| formula | space group | system | functional | remark | typical nearest-neighbor distance d(F–F) [Å] | typical interatomic distance from fluorine to the closest ruthenium atom [Å] | typical interatomic distance from fluorine to the closest aluminum atom [Å] | typical nearest-neighbor distance d(Ru–Ru) [Å] | typical interatomic distance from ruthenium to the closest aluminum atom [Å] | typical nearest-neighbor distance d(Al–Al) [Å] |
|---|---|---|---|---|---|---|---|---|---|---|
| Ru₂Al₃ | I4/mmm | F randomly substituted for Ru, concentration 15% on the ruthenium sublattice, 6.0 per 100 sites overall | DFT-PBEsol | many defects may have changed form on relaxing; not fully relaxed | 2.84 | 3.31 | 1.87 | 3.02 | 2.47 | 2.68 |